Calculated properties

Crystal & Symmetry & System & Method & Remark & Result \\
\hline
Heusler InAu$_2$Y & Fm$\bar{3}$m & r2SCAN-relaxed structure & r2SCAN with spin–orbit coupling + Boltzmann transport with a constant relaxation time & the same calculation in r2SCAN missed its lab check on Hall coefficients for a constant mean free path; the mean Hall coefficient's sign depends on the scattering that is assumed & low-field Hall coefficient R$_0$ at T = 295 K -1.12 ×10⁻¹⁰ m³/C \\
a-In–Ga–Zn–O with cation ratio In:Ga:Zn = 1:2:1 & - & O atom (bonded to 2 In and 1 Ga; 3.56 Å from the defect) at an O vacancy holding two H (charge 0; as two H on metals; the missing O was bonded to 1 Ga and 3 Zn; nearest metals Zn at 1.7 Å, Zn at 1.9 Å, Zn at 1.9 Å, Ga at 2.4 Å and In at 3.5 Å) & LAK on r2SCAN geometries & such values missed their lab check; a learned potential made the glass; includes a lasting rearrangement of the glass & C_Q(¹⁷O) 4.53 MHz \\
amorphous In-Ga oxide (In:Ga = 3:1) & - & O atom (bonded to 2 In and 2 Ga; to 2 In and 1 Ga without the defect; 2.92 Å from the defect) at an O vacancy holding one H (charge +1; as H on metal; the missing O was bonded to 3 In and 1 Ga; nearest metals Ga at 1.7 Å, In at 2.2 Å, In at 2.5 Å, Ga at 3.3 Å and In at 3.4 Å) & r2SCAN & not checked against measurements; a learned potential made the glass; without the cell's charged background, about 0.2 eV higher per unit of positive charge; with the core hole its sign may differ & initial-state O 1s core-level binding energy shift relative to the O average in the defect-free film 0.59 eV; initial-state O 1s core-level binding energy shift relative to the same atom in the defect-free structure 0.27 eV \\
model native oxide of Mo: a-MoO$_3$, 4.1 OH nm⁻² & - & reaction O-H* + SiMe3(NMe2) → O-SiMe3* + HNMe2 (SiMe3(NMe2) = (dimethylamino)trimethylsilane), A = 1.46 nm², P = 10 Pa & transition-state theory on r2SCAN+rVV10 & this method missed its lab check on sticking probabilities; a lower, reacted state exists; from a constrained structure, not a true saddle; one patch of a glass that a learned potential made; with estimated vibrations & log10 of the reaction probability per surface collision at 250 °C -2.5 \\
gas-phase reaction RuO3 → RuO + O2 & - & - & optB88-vdW//PBE0-D3(BJ) & not checked against measurements; spin-orbit coupling is treated only roughly & Δ$_r$H(298 K) 534.3 kJ/mol \\
gas-phase dissociation BH2(OSiMe3)⁺ → BH2⁺ + OSiMe3 & - & - & ωB97M-V//ωB97X-D3(BJ) & not checked against measurements & reaction energy for dissociation at 0 K 5.20 eV \\
amorphous SiO$_2$ bearing 4.1 OH groups per square nanometer & - & Zr atom (bonded to 4 N, and to 2 O of the surface) of intact adsorbed Zr(NMe2)4, adsorbed at a surface density of 0.69 × 10¹⁴ per cm² & PBEsol ΔSCF on r2SCAN+rVV10 geometries & not checked against measurements; one small patch, and a learned potential made the glass; the surface is metastable, as it has a lower form; at best metastable, as a reacted form is lower; less sure for a transition metal in a compound & core-level Zr 3d5/2 binding-energy shift (relative to Zr bonded to 4 N in gaseous Zr(NMe2)4) 0.48 eV \\
bare Cu(111) & - & ordered monolayer of the thiol C10H5F17S (R-SH → RS* + ½ H2, R = 1H,1H,2H,2H-perfluorodecyl), 3.64 molecules per nm², 2 per cell & BEEF-vdW on rev-vdW-DF2 geometries & not checked against measurements & work function of the bare surface 4.97 eV \\